First-principles data

crystal & space group & theory & remark & ΔE_mix vs. Pm-3m Ti3TaN and Pm-3m Zr3TaN [meV atom⁻¹] \\
\hline
Zr5TiTa2N2 & I4/mmm, tetragonal & SevenNet-l3i5 (machine-learned potential) & doubtful: the cell and its end members may not have kept one structure & 1.696 \\